BiIrTe in P213 by DFT (r2SCAN) -> electron band mass 0.30 m_e
Ge1 I2 Lu2 in R-3m, No. 166 by r2SCAN+rVV10 -> energy separation between the two highest valence bands 0.00 eV